Computed values

- α-quartz SiO2(0001) with 9.7 geminal silanols per nm², etch step (*O)2Si(OH)2 + HF(g) → (*O)2SiF(OH) + H2O(g) (HF replacing OH, with a neighbouring group of the surface as the proton's relay), 1.44 nm² cell: r2SCAN+rVV10 (remark: this method missed its lab check on barriers; a lower path may exist) intrinsic activation energy (relative to the adsorbed reactant) 1.24 eV, apparent activation barrier relative to the separated reactants 0.66 eV, E_a,rev (from the adsorbed products) 1.18 eV
- H-terminated Si(110) (one H per surface Si atom), etch step (*Si)(*SiH)2SiF + H2O(g) → (*Si)(*SiH)SiF(OH) + *SiH2 (H2O breaking the Si-Si chain bond), computational cell spanning 1.25 nm² in the surface plane: HSE06-D3(BJ)//r2SCAN+rVV10 with a CCSD(T) cluster correction (remark: r2SCAN+rVV10 missed its lab check on barriers) energy barrier from the adsorbed reactants to the transition state 2.13 eV, transition state energy E_TS referenced to the free reactants 1.94 eV, reverse barrier 1.92 eV
- H-covered Si(001)-2×1, reaction GaCl3(g) + H* → GaCl2* + HCl(g) (exchange with a surface group; the two bonds swap partners) at a surface Ge atom next to Ge, 2.36 nm² cell: rev-vdW-DF2//r2SCAN+rVV10 (remark: not checked against measurements) activation barrier from the adsorbed state 1.01 eV, relative energy of the transition state (zero = separated reactants) 0.36 eV, activation energy of the reverse reaction starting from the adsorbed products 0.75 eV, effective energy barrier including the desorption step (largest climb from any state to any later state) 1.01 eV
- otherwise bare InP(001)(2×4) mixed-dimer surface, reaction H* + H* → H2(g) (recombinative desorption) at the two atoms of one dimer (In-H and P-H), cell cross-section 2.77 nm² parallel to the surface: RPBE//r2SCAN+rVV10 (remark: r2SCAN+rVV10 missed its lab check on barriers) forward reaction barrier, E_a,fwd 1.32 eV, activation energy of the reverse reaction starting from the adsorbed products 1.19 eV
- a-Si3N4 with 4.3 NH2/nm² and 4.3 NH/nm², etch step (*N)3Si(NH2) + HF(g) + NH3(g) → (*N)2SiF(NH2) + *NH + NH3(g) (HF breaking the Si-N back bond, with NH3 as the proton's relay), surface Si with pre-reaction bonds to N of 1.72, 1.75, 1.77 and 1.77 Å, of which the 1.77 Å one breaks, lateral cell area 1.16 nm²: HSE06-D3(BJ)//r2SCAN+rVV10 (remark: r2SCAN+rVV10 missed its lab check on barriers; its edge-sharing tetrahedra may be unusually reactive; one patch of a glass that a learned potential made; one site of one small amorphous model; the surface is metastable, as it has a lower form) energy barrier from the adsorbed reactants to the transition state 2.06 eV, transition state energy E_TS referenced to the free reactants 0.73 eV, reverse barrier height measured from the adsorbed product state 2.18 eV
- amorphous HfO2 surface with an OH density of 6.7 nm⁻², reaction iPrOH → OiPr* + H* (by O-H scission; iPrOH = isopropanol), cell footprint 1.19 nm²: ωB97M-V//r2SCAN+rVV10 (remark: r2SCAN+rVV10 missed its lab check on barriers; one patch of a glass that a learned potential made) E_a from the adsorbed state 0.72 eV, ΔE_TS (vs. separated reactants) -0.60 eV
- Ge(001)-(2×1)-H surface with the in-plane lattice strained −3.0% from its unstrained value, reaction H* + H* → H2(g) (recombinative desorption; both atoms leave one Ge atom) with both atoms from the first of two neighbouring top atoms that aren't dimerised (GeH-H and GeH-H), cell cross-section 2.41 nm² parallel to the surface: rev-vdW-DF2//r2SCAN+rVV10 (remark: r2SCAN+rVV10 missed its lab check on barriers) forward reaction barrier, E_a,fwd 1.49 eV, activation energy of the reverse reaction starting from the adsorbed products 0.73 eV
- Ru(0001) (clean surface), reaction C4H7O* + H2 → butanal + H* at a full inhibitor layer of butanal (bound by butanal → C4H7O* + ½ H2; 3.8 per nm²), cell footprint 1.57 nm²: RPBE//r2SCAN+rVV10 (remark: r2SCAN+rVV10 missed its lab check on layers' densities and losses; includes a rearrangement of the surface; the adsorbed molecule has a nearly broken bond) E_a from the adsorbed state 0.06 eV